* paraelectric hexagonal yttrium manganate (P63/mmc, no. 194): r2SCAN+U average Y Bader charge 2.26 e, average Mn Bader charge 1.79 e, average O Bader charge -1.35 e
* Sc5Mg (P4/mmm, no. 123): DFT (r2SCAN) V/N 24.8 Å³/atom